First-principles data

PdPtGe [I-4m2], (100) surface, 7.9 Å film; LDA; E_vac − EF: 5.1 eV
monoclinic As₂SSe₂ [C2/m, No. 12], cadmium replacing arsenic (6-fold site), 1-in-12 replacement; PBEsol+D3(BJ) (remark: doubtful: it includes the strain energy of another functional's geometry); energy of substitution: -0.1 eV
hexagonal MgGa [P-6m2, No. 187], (11-20) surface plane, 6.3 Å thin film; vdW-DF2; E_vac − EF: 3.8 eV
orthorhombic Ga₃AlSb₄ [C222₁, No. 20], indium replacing aluminum, 1-in-4 replacement; mBEEF (remark: doubtful: it includes the strain energy of another functional's geometry); energy of substitution: 0.3 eV